{"formula": "N on O's site in amorphous InGaZnO4 (cooled at 270 K/ps)", "case": "mean over 5 sites with 1 In + 1 Ga + 2 Zn around the defect's anion, Fermi level at the conduction band minimum, against ½N2 and ½O2", "xc": "HSE06", "remark": "a learned potential made the glass; not checked against measurements, and a related check on crystals missed", "E^f (q = -1) [eV]": 3.72}
{"formula": "CH3CHI adsorbed on the Mo(110) surface with 2.3 preadsorbed acetylacetonate ligands per nm²", "case": "1.75 nm² cell, acac: acetylacetonate", "xc": "optB88-vdW//rev-vdW-DF2", "remark": "the same calculation in rev-vdW-DF2 missed its lab check on clean surfaces; an adsorbed state may be short-lived", "formation energy (gas-phase references: CH4, HI, H2) [eV]": 1.40}
{"formula": "CCHCHC(CH)CHC(ads) on Rh(111)", "xc": "optB88-vdW//rev-vdW-DF2", "remark": "the same calculation in rev-vdW-DF2 missed its lab check", "formation energy (reference species: CH4(g), H2(g)) [eV]": 7.26}
{"formula": "Ru(Me-amd)2(CO) adsorbed on Ru(10-11)", "case": "Me-amd: N,N'-dimethylacetamidinate", "xc": "RPBE//rev-vdW-DF2", "remark": "the same calculation in rev-vdW-DF2 missed its lab check", "formation energy (reference states: Ru(s), CH4(g), NH3(g), H2O(g), H2(g)) [eV]": 11.80}
{"formula": "CH3NH/MoSi2(10-11) (hexagonal phase, Si termination)", "xc": "rev-vdW-DF2", "remark": "this method missed its lab check", "formation energy (gas-phase references: CH4, NH3, H2) [eV]": -0.35}
{"formula": "CNC adsorbed on Ni(111)", "xc": "rev-vdW-DF2", "remark": "this method missed its lab check", "formation energy (gas-phase references: CH4, NH3, H2) [eV]": 4.50}
{"formula": "cyclo[CCHCHCHCHCH] adsorbed on Mo/N-terminated β-Mo2N(001)", "xc": "optB88-vdW//rev-vdW-DF2", "remark": "the same calculation in rev-vdW-DF2 missed its lab check", "formation energy (reference species: CH4(g), H2(g)) [eV]": 4.75}
{"formula": "SiClF2 adsorbed on Si-terminated ZrSi2(021) (axes c < a < b)", "xc": "optB88-vdW//rev-vdW-DF2", "remark": "the same calculation in rev-vdW-DF2 missed its lab check", "formation energy w.r.t. HF(g) + SiH4(g) + HCl(g) + H2(g) [eV]": -4.44}
{"formula": "interstitial O2 in amorphous In-Zn-O (In:Zn = 1:3)", "case": "average over void-adjacent sites, E_F = E_C, referenced to gas-phase O2", "xc": "HISS", "remark": "a learned potential made the glass; not checked against measurements, and a related check on crystals missed; without dispersion", "E^f (q = 0) [eV]": 1.58, "E^f (q = -1) [eV]": 0.31, "E^f (q = -2) [eV]": -0.46}
{"formula": "CH3N(CH2)CH2CH2N(CH3)CH3 adsorbed on Ni/Si-terminated NiSi(111)", "xc": "RPBE//rev-vdW-DF2", "remark": "the same calculation in rev-vdW-DF2 missed its lab check", "formation energy (gas-phase references: CH4, NH3, H2) [eV]": 7.53}
{"formula": "surface species SiHN(C(CH3)(NCH3))(CH3) on Si-terminated CoSi2(111)", "xc": "optB88-vdW//rev-vdW-DF2", "remark": "the same calculation in rev-vdW-DF2 missed its lab check", "formation energy w.r.t. CH4(g) + NH3(g) + SiH4(g) + H2(g) [eV]": 2.28}
{"formula": "Al/Sc-terminated Al3Sc(111) with adsorbed AlBrI3", "xc": "RPBE//rev-vdW-DF2", "remark": "the same calculation in rev-vdW-DF2 missed its lab check; some starts fell apart, so it may be short-lived", "formation energy relative to Al(s), HBr(g), HI(g) and H2(g) [eV]": -4.71}
{"formula": "cyclo-C(C)CCHCHCH adsorbed on Ir(111)", "xc": "r²SCAN+rVV10//rev-vdW-DF2", "remark": "the same calculation in rev-vdW-DF2 missed its lab check", "formation energy (reference species: CH4(g), H2(g)) [eV]": 7.23}